Calculated properties

- monoclinic Nb3Y2C4 in C2/m, #12: r²SCAN mean atomic volume 14.2 Å³ per atom